Calculated properties

MgLa2VO6(11-20) surface in #148, 8.3 Å thin film
functional: DFT (r2SCAN)
ionization energy: 4.06 eV

ZnP2(100) surface in #33, 4.6 Å thin film
functional: hybrid DFT (HSE06)
ionization energy: 5.39 eV

InGa5Se5S in Cm, sheet, 2 layers
functional: rVV10
remark: doubtful
ionization energy: 5.52 eV

Na2CdSiSe4(100) surface in #121, 11.2 Å thin film
functional: DFT (r2SCAN)
ionization energy: 6.14 eV

In2S3(010) surface in #11, 13.6 Å thin film
functional: HISS
ionization energy: 6.94 eV

GaB2P2Sb(11-20) surface in #156, 3.6 Å thin film
functional: r2SCAN+D4
ionization energy: 5.53 eV

PbSnO3(100) surface in #12, 12.5 Å thin film
functional: DFT-PBEsol
ionization energy: 6.58 eV

Cs2TlAs(010) surface in #38, 11.2 Å thin film
functional: DFT (r2SCAN)
ionization energy: 1.80 eV